Task: estimate the r2SCAN+rVV10 result for the Zr-Pd-Al compound Zr6PdAl (Pm-3).
Answer: ΔHf -0.3 eV/atom

Task: estimate the r2SCAN+rVV10 result for rubidium sodium beryllium fluoride (RbNaBe2F6) (P1).
Answer: ΔHf -3.4 eV/atom

Q: What does r2SCAN+rVV10 give for sodium beryllium phosphide (NaBe4P3) (Cmcm)?
A: The ΔHf is -0.4 eV/atom.

Task: estimate the DFT (r2SCAN) result for Lu3Ru3GeAs2 (P3m1).
Answer: ΔHf -0.5 eV/atom

Q: What does DFT (r2SCAN) give for CsSbO2 (C2/c)?
A: The ΔHf is -1.6 eV/atom.

Task: estimate the r2SCAN+rVV10 result for hafnium telluride (Hf3Te2) (I4/mmm).
Answer: ΔHf -0.7 eV/atom

Task: estimate the DFT (r2SCAN) result for the Rb-Ga-Al compound Rb3Ga4Al5 (I-4m2).
Answer: ΔHf -0.1 eV/atom

Q: What does DFT (r2SCAN) give for the La-Yb-Ni compound La2YbNi2 (Cmmm)?
A: The ΔHf is -0.2 eV/atom.

Task: estimate the DFT (r2SCAN) result for sodium thorium titanium oxide (Na2ThTi3O9) (Pnma).
Answer: ΔHf -3.2 eV/atom

Q: What does DFT (r2SCAN) give for the Li-Ca-Bi compound Li4CaBi2 (R-3m)?
A: The ΔHf is -0.8 eV/atom.

Q: What does DFT (r2SCAN) give for LiYSiO4 (Pna2_1)?
A: The ΔHf is -3.3 eV/atom.

Q: What does DFT (r2SCAN) give for Li2HgPd2O4 (C2/m)?
A: The ΔHf is -1.0 eV/atom.

Q: What does DFT (r2SCAN) give for InNbS2 (R3m)?
A: The ΔHf is -1.0 eV/atom.

Q: What does DFT (r2SCAN) give for scandium nickel palladium hydride (ScNiPd4H4) (Cmmm)?
A: The ΔHf is -0.3 eV/atom.

Q: What does r2SCAN+rVV10 give for Bi2Mg2Te5 (P-3m1)?
A: The ΔHf is -0.6 eV/atom.

Q: What does optB86b-vdW give for LuZrO3I (C2/m)?
A: The ΔHf is -3.1 eV/atom.

Task: estimate the r2SCAN+rVV10 result for RbBr3 (rubidium tribromide) (Pnma).
Answer: ΔHf -1.1 eV/atom
In experiments on it, the formation enthalpy is -100 kcal/mol (298 K).

Q: What does DFT (r2SCAN) give for Sr(BrO3)2·H2O (C2/c)?
A: The ΔHf is -0.8 eV/atom.
As measured, it has a formation enthalpy of -1014 kJ/mol for Sr(BrO3)2(H2O) (monoclinic).

Q: What does DFT (r2SCAN) give for tantalum vanadium oxide (Ta2VO6) (P4_2/mnm)?
A: The ΔHf is -3.0 eV/atom.

Task: estimate the DFT (LDA) result for lanthanum copper silicide (LaCuSi3) (I4mm).
Answer: ΔHf -0.5 eV/atom

Q: What does DFT (r2SCAN) give for the Th-In compound ThIn (Cmcm)?
A: The ΔHf is -0.4 eV/atom.

Q: What does optB86b-vdW give for YSBr (Pmmn)?
A: The ΔHf is -2.1 eV/atom.

Q: What does DFT (PBEsol) give for sodium sulfide (Na8S3) (P-3m1)?
A: The ΔHf is -0.8 eV/atom.

Task: estimate the r2SCAN+rVV10 result for Ca2P2Se6 (P21/c).
Answer: ΔHf -1.1 eV/atom